DFT results

HISS gives a substitutional phosphorus impurity at the oxygen site (P_{O}) in baddeleyite-type hafnium oxide (on the O site with 3 Hf neighbours at a mean 2.08 Å, net spin 1 μB at charge +6 and 0 μB at charge +5, in a metastable form at charge +5) (remark: it has rearranged away from the named sites; one charge is never the lowest (negative U); an unsure charge correction; one vibration describes it poorly; such barriers missed their lab check, and real ones can be far lower) a non-radiative electron-capture barrier by Marcus theory, starting from charge state +6 of 0.53 eV.